Crystal  Space group  Case  Method  Electronic density of states near the Fermi level (within about 0.4 eV) [states/eV per atom]  Maximum spin magnetic moment on a single atom [μ_B]  Stress along the uniaxial loading direction (positive for tension) [GPa]
Al₃BCo₆Y₂  P-6m2  uniaxially strained by -2% along [0001]  PBEsol  0.978  0.000  -2.616